DFT results

Ca2Cu3, (10-10) film, about 11 Å thick; PBEsol (remark: doubtful); near-Fermi-level density of states (DOS, window half-width ≈ 0.2 eV): 0.625 states/eV per atom
CrNi4 (I4/m); r²SCAN+SOC; near-Fermi-level density of states (DOS, window half-width ≈ 0.2 eV): 1.189 states/eV per atom
Hf$_{5}$In$_{2}$, (100)-oriented film, t$_{film}$ ≈ 13 Å, surface ∥ parent {211}_cubic, outermost Hf → Nb; r2SCAN; near-Fermi-level density of states (DOS, window half-width ≈ 0.2 eV): 0.814 states/eV per atom
NbWSSe$_{3}$ (Pmn2$_{1}$, no. 31), two-dimensional (2D) nanosheet, 1 ML; r²SCAN+D3(BJ); near-Fermi-level density of states (DOS, window half-width ≈ 0.2 eV): 0.419 states/eV per atom